Computed values

With DFT (r2SCAN), we obtain for a dilute Ta dopant in CNb₃ [Pmmn] a solution energy of Ta of -0.10 eV, a tantalum solution energy E_sol at saturation of 0.06 eV and a Ta-induced volume change per dopant atom of -0.1 Å³.
With DFT (r2SCAN), we obtain for a dilute Ta dopant in Hf₃N₄Y [P6₃/mmc] a solution energy of Ta of 0.13 eV, a tantalum solution energy E_sol at saturation of 0.62 eV and a Ta-induced volume change per dopant atom of -2.0 Å³.
With DFT (r2SCAN), we obtain for a dilute Ta solute in Hf3TiN4 [R-3m] a solution energy of Ta of -0.52 eV, a tantalum solution energy E_sol at saturation of 0.44 eV and a Ta-induced volume change per dopant atom of 1.8 Å³.
Calculations on a dilute Ta dopant in MAX-phase CGaZr₂ with DFT (r2SCAN) yield a solution energy of Ta of -0.65 eV, a tantalum solution energy E_sol at saturation of -0.15 eV and a Ta-induced volume change per dopant atom of -5.6 Å³.
Calculations on a dilute Ta dopant in MoW₇ [R-3m] with DFT (r2SCAN) yield a solution energy of Ta of -0.53 eV, a tantalum solution energy E_sol at saturation of 0.05 eV and a Ta-induced volume change per dopant atom of 1.9 Å³.
Calculations on a dilute Ta solute in Ti2CN [R-3m] with DFT (r2SCAN) yield a solution energy of Ta of -1.16 eV, a tantalum solution energy E_sol at saturation of 0.43 eV and a Ta-induced volume change per dopant atom of 2.6 Å³.